{"formula": "C₅H₁₃ClN₂O₂", "sg": "No. 4", "xc": "r²SCAN+rVV10", "CBM effective mass [m_e]": 7.40}
{"formula": "CoNbO₅Sr", "sg": "No. 15", "xc": "r²SCAN+U", "CBM effective mass [m_e]": 12.00}